formula  symmetry  system  method  remark  WF [eV]
ScGaAl  Pnma  (001) facet, 7.9 Å thick film  HSE06  -  3.33
Pt5Ag6  -  (100) film, about 9 Å thick ({211} on the underlying cubic axes), with Au for the outermost Pt  HSE06  doubtful  4.73
Sc3SeS2  Immm  (100) facet, 3.7 Å thick film  HSE06  -  2.98
GeSeTe  P3m1  sheet, 3 layers  r2SCAN+D3(BJ)  doubtful  5.31
Sr6RhSb2  -  (10-10)-oriented film, around 8 Å in thickness, indices relative to the ordered structure's axes  PBEsol+D3(BJ)-ATM  -  2.67
Ta2Mo9  P-1  (100) facet, 15.5 Å thick film  HSE06  -  4.08
Co2AsTe2  P63/mmc  sheet, 4 layers  r2SCAN+D3(BJ)  -  4.77
Nb3N  Pnma  (100) facet, 13.7 Å thick film  PBEsol  -  3.72